crystal & space group & case & theory & remark & result \\
\hline
WPd9Zn2 & P4/mmm & Au substituting for Pd (site 3 of 4), 11.1% Au & r2SCAN & - & a 3.913 Å; unit-cell edge length c 11.64 Å; average bond length at the dopant site (12 nearest neighbors) 2.787 Å; ΔV/V (per-atom volumes) 1.291 % \\
As₂In₃P(101̄0) slab & P3̄m1, No. 164 & 10.2 Å film & r2SCAN & doubtful & electronic DOS in a window of about ±0.2 eV centered on the Fermi energy 0.480 states/eV per atom \\
BaSrNiF6 & P3m1 & - & PET-OMat-S (machine-learned potential) & - & V/N 14.1 Å^3/atom \\
ordered PtS₀.₅Se₁.₅ & - & 2D sheet & MVS & doubtful & ionization energy 6.65 eV \\
CaPbZn & - & thin (101̄0)-oriented layer, about 12 Å thick, with In for the outermost Zn & PBEsol & - & electronic DOS in a window of about ±0.2 eV centered on the Fermi energy 0.522 states/eV per atom \\
GeSSc₂(101̄0) slab & R3̄m, No. 166 & 6.4 Å film & r2SCAN & - & work function Φ 3.71 eV \\
Mo₃TaW₅ & Imm2, No. 44 & - & r2SCAN & - & density 15.93 g/cm3; average nearest-neighbor distance 2.731 Å; a 3.180 Å; b-axis lattice constant 9.537 Å; unit-cell edge length c 9.538 Å; average distance between Mo and its 8 nearest neighbours 2.749 Å \\
Al₂Cu₄InScSe₈ & Amm2, No. 38 & - & LDA & doubtful: it includes the strain energy of another functional's geometry & formation energy referenced to the I4̄2m phases of Cu₂ScAlSe₄ and Cu₂InAlSe₄ 0.198 meV per atom \\
Au₂CaIn & Fm3̄m, No. 225 & Ca_Au⁰, 32-atom cell, from the pure elements & r2SCAN+SOC & doubtful & formation energy E_f 0.24 eV \\
Ge5S2Se2Te & Cm & (010) surface, 5.9 Å film & SG4 & - & ionization energy 4.60 eV \\
ordered MgSe₀.₅Te₀.₅(112̄0) slab & P3m1, No. 156 & 6.6 Å film & PBEsol & - & E_surf 0.39 J/m2 \\
SSb & P3̄m1, No. 164 & Bi_Sb (site 2 of 3), 1 in 18 & rVV10 & - & substitution energy -0.37 eV \\
Ag₃AlCu₃ & R3m, No. 160 & Pd_Ag (site 3 of 3), 1 in 12 & BEEF-vdW & doubtful: it includes the strain energy of another functional's geometry & substitution energy -0.50 eV \\
TiCu2 & Cmcm & (010) surface, 9.0 Å film & LDA & - & electronic DOS in a window of about ±0.4 eV centered on the Fermi energy 0.704 states/eV per atom \\
MgSc2MnO6 & R-3 & (11-20) surface, 5.3 Å film & CHGNet 0.3.0 (machine-learned potential) & - & E_surf 0.91 J/m2 \\
BaIr & R-3m & neutral Ba vacancy, 28-atom cell & r2SCAN & - & mean outward relaxation of the nearest neighbours around the defect 0.024 Å; maximum displacement of a host atom from its unrelaxed position 0.092 Å \\
CoPt2Cu & R3m & - & PBEsol & - & elastic tensor component C12 170.2 GPa; elastic tensor component C13 146.0 GPa; elastic tensor component C33 360.4 GPa; elastic tensor component C44 67.01 GPa; maximum spin magnetic moment on a single atom 1.880 μB; polycrystalline Poisson's ratio ν (Hill average) 0.321 \\
Hf₇NbRh₂Zn₂ & P4mm, No. 99 & middle pair & GAM & - & electronic DOS in a window of about ±0.4 eV centered on the Fermi energy 0.666 states/eV per atom \\
Ba₄O₁₀Ti₃ & Fmm2, No. 42 & substitutional vanadium on the Ti site (site 1 of 2), 1 in 6 & HSE06 & - & substitution energy 2.04 eV \\
CuO₇P₂Zn & C2, No. 5 & - & r2SCAN & - & maximum spin magnetic moment on a single atom 0.740 μB \\
Ni₂Si(101̄0) slab & P6̄2m, No. 189 & 5.5 Å film & HSE03 & doubtful: it includes the strain energy of another functional's geometry & E_surf 2.24 J/m2 \\
In2Te & Cmcm & (100) surface, 8.7 Å film & HSE12s & - & electronic DOS in a window of about ±0.2 eV centered on the Fermi energy 0.293 states/eV per atom \\
AsLaORh(100) slab & P4/nmm, No. 129 & 8.2 Å film & r2SCAN & - & work function Φ 3.59 eV \\
FeGa₂Ni₅(100) slab & I4/mmm, No. 139 & 9.2 Å film & HSE06 & - & electronic DOS in a window of about ±0.2 eV centered on the Fermi energy 0.219 states/eV per atom; maximum spin magnetic moment on a single atom 3.501 μB \\
CuLaPdSn₂(010) slab & P2₁/m, No. 11 & 8.9 Å film & HSE06 & doubtful: it includes the strain energy of another functional's geometry & E_surf 1.07 J/m2 \\
Rb2AgPS4 & P-1 & (100) surface, 11.5 Å film & r2SCAN & - & E_surf 0.28 J/m2 \\
Ga7AlAs2Sb6 & Pm & neutral Sb vacancy (site 5 of 6), 32-atom cell, from the pure elements & HSE06 & doubtful: it includes the strain energy of another functional's geometry & formation energy E_f 3.06 eV \\
MgSc6Cu5 & Cmmm & neutral Sc-on-Cu antisite (site 3 of 3), 36-atom cell & PBEsol & - & electronic DOS in a window of about ±0.4 eV centered on the Fermi energy 0.988 states/eV per atom \\
ScCo4Al8 & I4/mmm & neutral Co-on-Al antisite (next to 6 Al and 4 Co), 26-atom cell & PBEsol & doubtful: it relaxed to a cell whose proportions differ from the given one's by over 8% & electronic DOS in a window of about ±0.4 eV centered on the Fermi energy 0.797 states/eV per atom \\
Cl₆MnRbV & P312, No. 149 & - & r2SCAN+rVV10 & - & electronic DOS in a window of about ±0.2 eV centered on the Fermi energy 0.634 states/eV per atom; spin polarization near the Fermi level 100 %; maximum spin magnetic moment on a single atom 4.521 μB \\
B2 NiAl & Pm-3m & Ag substituting for Al, 1 in 16 & LDA & doubtful: it includes the strain energy of another functional's geometry & substitution energy 1.77 eV \\
Ir₈Ta & I4/mmm, No. 139 & - & PBEsol & - & enthalpy of formation -0.25 eV per atom \\